Calculated properties

Within rev-vdW-DF2, the band of the umbrella of CH3 bonded to Si (2 modes per cell) at the reacting site after the step O-H* + SiMe3Cl → O-SiMe2Cl* + CH4 on amorphous SiO2 with a surface OH density of 4.1 nm⁻² (in-plane cell area of 1.5 nm²) (remark: not checked against measurements; one small patch, and a learned potential made the glass; the product may have lower forms) is found to have an IR intensity per cell with the field normal to the surface of 20 km/mol.
Within DFT (PBEsol), the band of the bend of SiH bonded to three Si (8 modes per cell) at the reacting site after the step SiHCl3(g) → SiCl3* + H* (at two bonded surface atoms (bare Si and bare Si)) on (110)-oriented silicon with hydrogen surface termination outside the reaction site (in-plane cell area of 1.3 nm²) (remark: not checked against measurements; the product may have lower forms) is found to have an IR intensity per cell with the field normal to the surface of 3.6 km/mol.
The band of the antisymmetric N-H stretch of weakly hydrogen-bonded NH2 bonded to Si (2 modes per cell) at the reacting site before the step N-H* + SiMe2(NMe2)2 → N-SiMe2(NMe2)* + HNMe2 on β-Si3N4(0001) with 6.0 NH2/nm² and 6.0 NH/nm² (in-plane cell area of 1.5 nm²) was studied in DFT (PBEsol) (remark: not checked against measurements; rough, from few k-points), where its sum of the two in-plane components of the infrared intensity per cell equals 70 km/mol.